DFT results

gaseous triisobutylaluminium (Al(iBu)3), C atom (bonded to H and 3 C; one of 3 alike), isolated, in vacuum | RPBE ΔSCF on r²SCAN+rVV10 geometries (remark: its lab check passed, but lacked some of these elements) | C 1s photoelectron peak position on a vacuum-referenced binding-energy scale calibrated with one experimental line: 290.31 eV | C 1s binding energy shift relative to C bonded to 4 H in gas-phase CH4: -0.53 eV
bare α-Al2O3(0001), surface Al atom (bonded to 3 O; level with the surface's top heavy atom; one of 7 alike) | HSE06 ΔSCF on r²SCAN+rVV10 geometries | Al 2p3/2 relative binding energy (substrate line set to zero): 0.43 eV
gas-phase reaction In(NCO)⁻ → In + NCO⁻ | ωB97M-V//ωB97X-D3(BJ) (remark: not checked against measurements) | fragmentation energy at 0 K: 1.26 eV
densified amorphous SiO2, one Cl2 molecule | r²SCAN on r²SCAN+rVV10 geometries (remark: not checked against measurements; the glass is a bond-switching model; for the intact gas, which may also react with the glass; in some cells a lower path may be missing) | activation energy for permeation, from the gas phase to the top of the easiest path through the glass (median of 5 cells): 3.79 eV | median diffusion activation energy ED (5 cells, maximum along the most favourable pathway through the glass, measured from the most stable site): 3.02 eV
Rh (Fm-3m), relaxed (111)[11-2] shear, constant hydrostatic P = 4 GPa, stress and strain measured from the pressurized state | DFT-r2SCAN | enthalpy per atom relative to the unsheared state at a shear strain of 17.5%: 135.8 meV atom⁻¹
glassy Zn2SiO4, reaction Si-O + H2O → Si-OH + H-O of one molecule with one Si-O bond, attack at Si with 4 O nearest neighbors, breaking a typical 1.65 Å bond to O, which has 1 Si and 2 Zn neighbors and bond angles of 117° and 134° with that bond | r²SCAN+rVV10 (remark: barely checked against measurements; a learned potential made the glass; other bonds change too; probably about 0.2 eV too low, to judge by coupled cluster on molecules; the search is unsure in glasses with a metal; the highest of 2 saddles; includes the molecule's move from another atom, where it may react more easily) | transition-state energy above the molecule's lowest state beside the bond: 2.16 eV
the gas-phase reaction TiCp(NMe2)3 + SiH4 → TiCpH(NMe2)2 + SiH3(NMe2) | ωB97M-V//PBE0-D3(BJ) (remark: not checked against measurements; a lower saddle may have been missed) | enthalpy of activation at 298 K (one step, relative to separated reactants): 81.9 kJ mol⁻¹ | Δ‡G (one step, 298 K, 1 bar, from separated reactants): 136 kJ mol⁻¹ | Δ‡G (one step, 500 K, 1 bar, from separated reactants): 172 kJ mol⁻¹ | Δ‡G (one step, 700 K, 1 bar, from separated reactants): 208 kJ mol⁻¹
silicon–xenon neutral-atom pair in isolation, lowest-lying state found, measured from the free-atom dissociation limit | scalar-relativistic r²SCAN (remark: not checked against measurements) | interaction energy at a separation of 0.25 Å: 7985.6 eV | interaction energy at a separation of 0.3 Å: 5330.5 eV | interaction energy at a separation of 0.35 Å: 3668.2 eV | interaction energy at a separation of 0.4 Å: 2581.4 eV | interaction energy at a separation of 0.45 Å: 1873.1 eV | interaction energy at a separation of 0.5 Å: 1400.6 eV
reaction Ru(chd)(CO)3(g) + 3 [Al(N(CH3)2)3]2(g) → RuAl6(s) + chd(g) + 9 HN(CH3)2(g) + 9 CH3NCH2(g) + 3 CO(g), chd: 1,3-cyclohexadiene | r²SCAN+rVV10//rev-vdW-DF2 (remark: this method missed its lab check, putting depositions too far uphill) | reaction energy (electronic): 23.09 eV | reaction Gibbs energy at 200 °C with all gaseous species at partial pressures of 1 bar: 7.43 eV | reaction Gibbs energy at 300 °C with all gaseous species at partial pressures of 1 bar: 4.43 eV | reaction Gibbs energy at 400 °C with all gaseous species at partial pressures of 1 bar: 1.46 eV
SiH4 adsorbed on the Mo(110) surface | RPBE//rev-vdW-DF2 (remark: the same calculation in rev-vdW-DF2 missed its lab check on binding energies; some starts fell apart, so it may be short-lived) | harmonic Gibbs free energy of adsorption at 10 Pa and 200 °C: -0.73 eV | harmonic Gibbs free energy of adsorption at 10 Pa and 300 °C: -0.49 eV | harmonic Gibbs free energy of adsorption at 10 Pa and 400 °C: -0.26 eV
wurtzite-type Al0.75Sc0.25N with gadolinium substituted on 12.5% of the cation sites, stress-free, single Al30Sc12Gd6N48 special quasirandom structure, collective polarization reversal through the hexagonal-BN-like intermediate | DFT-PBEsol (remark: the same calculation in r2SCAN+rVV10 missed its lab check; real films switch at far lower fields) | intrinsic coercive field for forward switching, from the steepest slope of the energy path: 12.6 MV/cm | intrinsic coercive field from the maximum slope of the switching path, backward: 13.0 MV/cm
shorted MFM stack of RuAl(110)/o-ZrO2(001) (Pca21)/RuAl(110), single-domain slab with 8 cation planes, RuAl in the CsCl structure strained to fit it, atomically abrupt interfaces, polarization measured from the cubic fluorite structure | r²SCAN+rVV10 (remark: not checked against measurements) | ratio of the out-of-plane polarization in the middle of the film to that of the bulk: 107 %
Pd at the Σ9 (221)[1-10] symmetric tilt grain boundary in fcc Cu, substituting on the most open Cu site, one solute atom per 0.77 nm² | DFT-r2SCAN (remark: this method missed its lab check) | segregation energy relative to a substitutional site in bulk Cu (negative = favorable segregation): -0.07 eV
gas-phase ligand exchange SiHCl3 + Al(N(CH3)2)3 → SiCl3N(CH3)2 + AlH(N(CH3)2)2 | transition-state theory with Eckart tunneling on r²SCAN-D4//ωB97X-D3(BJ) (remark: not checked against measurements; part of the path wasn't followed, so the barrier may be higher; a far lower saddle may exist) | decadic logarithm of the reaction rate constant in cm³ per molecule per second at 100 °C in the high-pressure limit: -17.6 | decadic logarithm of the reaction rate constant in cm³ per molecule per second at 200 °C in the high-pressure limit: -17.1 | decadic logarithm of the reaction rate constant in cm³ per molecule per second at 300 °C in the high-pressure limit: -16.8 | decadic logarithm of the reaction rate constant in cm³ per molecule per second at 400 °C in the high-pressure limit: -16.6
unsupported 6-cation-layer Hf0.5Zr0.5O2 (100) slab cleaved from the monoclinic P21/c phase, hafnium and zirconium occupying alternate planes, 3 H2O added to each face of the 27 Å² cell | PBEsol on r²SCAN+rVV10 geometries (remark: the same calculation in r2SCAN+rVV10 missed its lab check) | surface energy (mean of both faces, relative to the crystal and free H2O at 0 K): -0.50 J m⁻² | mean H2O uptake energy per molecule, relative to the adsorbate-free film (negative if downhill): -1.255 eV
gas-phase reaction Al(OiPr)3 + H2O → Al(OH)(OiPr)2 + iPrOH | ωB97M(2)//PBE0-D3(BJ) (remark: not checked against measurements) | molar enthalpy of reaction, Δ_rH_m, at 298 K: 1.6 kJ mol⁻¹